Calculated properties

At the harmonic transition-state theory on r2SCAN+rVV10//rev-vdW-DF2 level, the bond scission of adsorbed SiCH3 that gives CH3* and Si* on ruthenium (0001) (remark: the same calculation in rev-vdW-DF2 missed its lab check on barriers) shows a log10 of the forward rate constant in s⁻¹ at 200 °C of 0.6, a log10 of the forward rate constant in s⁻¹ at 300 °C of 2.6, a log10 of the forward rate constant in s⁻¹ at 400 °C of 4.0 and a lg(k_rev/s⁻¹) at 300 °C, site-normalised, unit coverages of 5.5.